When Cu3SbSe4 (Pmm2) is calculated with optB88-vdW, the mean density of states in a window of roughly ±0.4 eV centred on EF is 0.543 states/eV per atom.

We ran DFT-PBEsol on a neutral Sb vacancy in BaCaSb (P4/nmm) (24-atom cell) and found that its mean density of states in a window of roughly ±0.4 eV centred on EF is 1.193 states/eV per atom.

We ran HISS on Hg incorporated on the In sublattice (Hg_In) (site 2 of 3) in Pt₃In₂ (#194) (substituted fraction x = 1/16) and found that its mean density of states in a window of roughly ±0.4 eV centred on EF is 0.188 states/eV per atom.

We ran DFT-PBEsol on In incorporated on the Si sublattice (In_Si) (next to 8 Mn and 6 Si) in Mn₃Si₄ (#139) (substituted fraction x = 1/20) and found that its mean density of states in a window of roughly ±0.4 eV centred on EF is 0.546 states/eV per atom, its DOS spin polarization near EF is -25.67 %, its net spin magnetisation per cell is 4.484 μ_B and its maximum local spin moment is 0.918 μ_B.